Calculated properties

[LAK] BaWN3 (C2/m): calculated minimum vertical band gap = 1.585 eV
[PET-MAD-S 1.6 (machine-learned potential)] Hg2MgZnSe4 (Aem2): G_VRH = 17.74 GPa, Young's modulus E in the Hill approximation = 47.55 GPa, highest Gamma-point phonon wavenumber of the calculated cell = 291.2 cm^-1, total-energy difference E − E(ordered I-4) = -2.015 meV per atom, isotropic Poisson ratio (VRH) = 0.341, longitudinal sound velocity v_l (polycrystalline) = 3.435 km s⁻¹
[HSE06+D3(BJ)] C10H10I4N2Zn (#14) (remark: doubtful: the cell isn't fully relaxed): cell volume per atom = 15 Å3/atom
[TASK] Ga3Co2Zr3 (#189): average DOS within approximately ±0.2 eV of the Fermi level = 0.480 states/eV per atom
[PET-MAD-S 1.6 (machine-learned potential)] TaK2Br6 (#225): longitudinal sound velocity v_l (polycrystalline) = 2.410 km s⁻¹, polycrystalline shear wave velocity = 1.317 km s⁻¹, elastic Debye temperature θ_D = 138.1 K
[PET-OMAD-S (machine-learned potential)] CuZn3Au12 (#229): cell volume per atom = 16 Å3/atom
[BLYP] HfPb2O4 (#139): calculated band-gap energy = 1.9 eV
[GGA-PBEsol] 2H-CuYO2, (10-10) biaxial strain, ε = +1.2% (remark: doubtful): electron band mass = 0.78 m0
[GGA-PBEsol] Ru2FeNb3Ti6 (#65), uniaxial [100] strain of -4.5%: calculated band-gap energy = 0.0 eV
[HSE06+D3(BJ)] C30H12S4 (#2) (remark: doubtful): electron band mass = 1.91 m0
[HSE06+D3] hafnium(IV) sulfide (#227): cell length a = 10.26 Å, theoretical density = 5.966 g/cc, ⟨d_NN⟩ = 2.534 Å, smallest separation between any hafnium atom and another atom = 2.534 Å [expt.: HfS2 (P-3m1): density 6.18 g/cm³ (pycnometry)]
[r²SCAN] Pd2CrTe4 (C2/m), spins up-up-down-down: largest local spin magnetic moment μ_spin = 3.324 μB